Computed values

- WTi3O8 (Cmmm), Ta substituting for Ti (site 1 of 2), 1 in 6: WC N(E) within ~0.4 eV of EF 0.495 states/eV per atom
- RuMo₇N₈ (#164): GGA-PBEsol N(E) within ~0.4 eV of EF 0.486 states/eV per atom
- B2 ScCu (Pm-3m), Ta substituting for Sc, 1 in 16: GGA-PBE N(E) within ~0.4 eV of EF 0.870 states/eV per atom
- Pt2GeSi (Pmc21), In substituting for Ge, 1 in 8: LDA N(E) within ~0.4 eV of EF 0.242 states/eV per atom
- W₂TaC₃ (#187), point defect V_W⁰, 24-atom supercell: GGA-PBEsol N(E) within ~0.4 eV of EF 0.390 states/eV per atom
- PbGe (#216), point defect Ge_Pb⁰, 32-atom supercell: r²SCAN N(E) within ~0.4 eV of EF 0.172 states/eV per atom
- TiGeSi (#43), point defect V_Ge⁰, 36-atom supercell: GGA-PBEsol N(E) within ~0.4 eV of EF 0.463 states/eV per atom
- Si₂C (#20): GFN1-xTB (tight binding) N(E) within ~0.4 eV of EF 0.070 states/eV per atom, enthalpy of mixing ΔH_mix with respect to pure P43212 silicon and P43212 carbon 63.04 meV atom⁻¹
- β-Sn (#141), point defect Al_Sn, with 12.5% aluminum: WC N(E) within ~0.4 eV of EF 0.501 states/eV per atom
- Ti₃NbSi₄ (#47), point defect Si_Ti⁰ (site 2 of 3), 32-atom supercell: GGA-PBE N(E) within ~0.4 eV of EF 0.585 states/eV per atom
- CuAuSb (#25), point defect Sbᵢ⁰, 24-atom supercell: GGA-PBEsol N(E) within ~0.4 eV of EF 0.351 states/eV per atom
- ordered Zr₀.₅Ti₀.₅N (#10): GGA-PBEsol N(E) within ~0.4 eV of EF 0.373 states/eV per atom
- Zr2TiNiSi4 (Pm): WC N(E) within ~0.4 eV of EF 0.519 states/eV per atom
- WMo7N8 (Cm), neutral Mo vacancy (site 5 of 5), 32-atom cell: GGA-PBEsol N(E) within ~0.4 eV of EF 0.420 states/eV per atom
- fcc Al: GGA-PBE (remark: doubtful) N(E) within ~0.4 eV of EF 0.420 states/eV per atom
- TaMo2Cu2Al6 (Cm): GGA-PBE N(E) within ~0.4 eV of EF 0.473 states/eV per atom